{"compound": "Ba3ScRhBi4", "space_group": "Amm2, no. 38", "system": "no spin", "method": "r²SCAN", "E_f [eV per atom]": -0.90}
{"compound": "CuO (copper(II) oxide)", "space_group": "P4_2/m, no. 84", "method": "HSE", "E_f [eV per atom]": -0.64, "experimental value": "CuO (C2/c): formation enthalpy = -157 kJ/mol, or -0.814 eV/atom (298 K)"}
{"compound": "Pt2O3 (platinum sesquioxide)", "space_group": "R-3m, no. 166", "method": "r²SCAN", "E_f [eV per atom]": -0.40}
{"compound": "Al2BN3", "space_group": "C2, no. 5", "method": "r²SCAN", "E_f [eV per atom]": -1.17}
{"compound": "BaCu3SbO5", "space_group": "P2/c, no. 13", "system": "no spin", "method": "r²SCAN", "E_f [eV per atom]": -1.42}
{"compound": "Cu2Hg2O5", "space_group": "Pna2_1, no. 33", "method": "r2SCAN+rVV10", "E_f [eV per atom]": -0.55}
{"compound": "ordered In0.5Al0.5SiS3", "space_group": "P1, no. 1", "method": "r²SCAN", "E_f [eV per atom]": -0.84}
{"compound": "ZnSc2CrO6", "space_group": "C2/c, no. 15", "method": "r2SCAN+U", "E_f [eV per atom]": -2.73}
{"compound": "MgMn2MoO6", "space_group": "Pna2_1, no. 33", "method": "r2SCAN+U", "E_f [eV per atom]": -2.20}
{"compound": "marcasite FeTe2", "space_group": "Pnnm", "method": "r²SCAN", "E_f [eV per atom]": -0.07, "experimental value": "formation enthalpy = -17.3 kcal/mol (ε, 298 K)"}
{"compound": "MgSn2VO6", "space_group": "R3, no. 146", "method": "r2SCAN+U", "E_f [eV per atom]": -2.20}
{"compound": "W2S5", "space_group": "P1, no. 1", "method": "r2SCAN+rVV10", "E_f [eV per atom]": -0.78}
{"compound": "Mo3B", "space_group": "Pnma, no. 62", "method": "r²SCAN", "E_f [eV per atom]": -0.17}
{"compound": "PmP2O6Br", "space_group": "P2_1/c, no. 14", "method": "r2SCAN+rVV10", "E_f [eV per atom]": -2.63}
{"compound": "Ga8C", "space_group": "P21/c", "method": "r²SCAN", "E_f [eV per atom]": 0.05}
{"compound": "YCr", "space_group": "P4/nmm, no. 129", "method": "r²SCAN", "E_f [eV per atom]": 0.09}